Calculated properties

monoclinic indium gallium zinc oxide [#10], Zn-vacancy pair (Zn$_{Ga}$–V$_{O}$), Ga and Zn ordered in rows, charge 0, spin 1/2, on the O site with 2 Ga and 2 Zn at a mean 1.99 Å, about Cs symmetry, nucleus: In with 6 O at 2.15 to 2.23 Å, 3.56 Å from the atom with the most spin, mean of 2 alike by HSE06 (remark: this charge is never the stable one; the isotropic part lacks core polarization) => smallest-magnitude principal value of the ¹¹⁵In hyperfine tensor 62.3 MHz, intermediate-magnitude principal value of the ¹¹⁵In hyperfine tensor 62.6 MHz, ¹¹⁵In hyperfine A-tensor eigenvalue with the largest absolute value 66.1 MHz